Simulation summary

Task: estimate the DFT (r2SCAN) result for MgFeF$_{6}$ in R$\bar{3}$ (+2.4% biaxial strain in the (0001) plane).
Answer: frequency of the lowest Γ-point optical mode (negative values denote imaginary frequencies) -661.4 cm⁻¹

Task: estimate the hybrid DFT (HSE06) result for Ru$_{2}$IrSi$_{3}$ in P4/mmm.
Answer: frequency of the lowest Γ-point optical mode (negative values denote imaginary frequencies) 88.04 cm⁻¹

Q: What does DFT (r2SCAN) give for ordered In$_{0.5}$Al$_{0.5}$Se in C2/c?
A: The frequency of the lowest Γ-point optical mode (negative values denote imaginary frequencies) is 24.20 cm⁻¹.

Q: What does hybrid DFT (HSE06) give for TlMgZnBO$_{3}$Br$_{2}$ in R3?
A: The frequency of the lowest Γ-point optical mode (negative values denote imaginary frequencies) is 27.56 cm⁻¹.

Task: estimate the DFT (r2SCAN) result for Sr$_{2}$Sn$_{4}$Te$_{5}$S in C2/m.
Answer: frequency of the lowest Γ-point optical mode (negative values denote imaginary frequencies) -79.03 cm⁻¹

Q: What does DFT (PBEsol) give for Ag7Cu in Fm-3m?
A: The frequency of the lowest Γ-point optical mode (negative values denote imaginary frequencies) is 58.96 cm⁻¹, the electron-phonon coupling strength λ is 0.146 and the electron mean free path at room temperature is 40.82 nm.

Task: estimate the hybrid DFT (HSE06) result for KCuC$_{2}$ in P4/mmm.
Answer: frequency of the lowest Γ-point optical mode (negative values denote imaginary frequencies) 64.91 cm⁻¹

Task: estimate the DFT (r2SCAN) result for Co$_{2}$SiGe$_{2}$ in P$\bar{3}$m1 (on the lattice of Co2GaGe2).
Answer: frequency of the lowest Γ-point optical mode (negative values denote imaginary frequencies) 102.1 cm⁻¹

Q: What does SevenNet-l3i5 (machine-learned potential) give for CoNiAgIr in Pmm2 (+1% uniaxial strain along [010])?
A: The frequency of the lowest Γ-point optical mode (negative values denote imaginary frequencies) is 66.42 cm⁻¹.

Q: What does DFT (PBEsol) give for Al4PN2Sb in Pm?
A: The frequency of the lowest Γ-point optical mode (negative values denote imaginary frequencies) is 93.12 cm⁻¹.

Task: estimate the PET-MAD-S 1.6 (machine-learned potential) result for SrLaAu2P2 in P-3m1.
Answer: frequency of the lowest Γ-point optical mode (negative values denote imaginary frequencies) 61.18 cm⁻¹

Task: estimate the DFT (PBEsol) result for Cd$_{2}$BeSeTe$_{2}$ in P3m1.
Answer: frequency of the lowest Γ-point optical mode (negative values denote imaginary frequencies) 26.54 cm⁻¹, directionally averaged lattice thermal conductivity κ$_{L}$ at room temperature 4.095 W m-1 K-1, κ$_{L}$ perpendicular to c at room temperature 4.403 W m-1 K-1 and mean κ$_{lat}$ of the monoisotopic crystal at room temperature 4.192 W m-1 K-1

Q: What does MACE-MPA-0 (machine-learned potential) give for CsOsF$_{6}$ in R$\bar{3}$m?
A: The frequency of the lowest Γ-point optical mode (negative values denote imaginary frequencies) is 33.80 cm⁻¹.

Task: estimate the DFT (PBEsol) result for InGaAl₂N₄ in R3̄m, rhombohedral (pressure: 10 GPa).
Answer: frequency of the lowest Γ-point optical mode (negative values denote imaginary frequencies) 115.1 cm⁻¹, directionally averaged lattice thermal conductivity κ$_{L}$ at room temperature 15.79 W m-1 K-1, κ$_{L}$ perpendicular to c at room temperature 17.86 W m-1 K-1, c-axis lattice thermal conductivity at room temperature 11.64 W m-1 K-1 and mean κ$_{lat}$ of the monoisotopic crystal at room temperature 15.87 W m-1 K-1

Task: estimate the SevenNet-l3i5 (machine-learned potential) result for BeZn$_{2}$S$_{3}$ in P3m1.
Answer: frequency of the lowest Γ-point optical mode (negative values denote imaginary frequencies) 68.53 cm⁻¹

Task: estimate the r2SCAN+D3(BJ) result for TiF in R$\bar{3}$m (at 3 GPa).
Answer: frequency of the lowest Γ-point optical mode (negative values denote imaginary frequencies) 147.3 cm⁻¹